InCu7O4 (C2/m) (+3.6% biaxial strain in the (001) plane) was studied in DFT-PBE, where its volume per atom equals 15.0 Å³ per atom.

AgCuTa₂S₆ (Cmmm) was studied in optB88-vdW, where its ΔHf equals -0.70 eV atom⁻¹.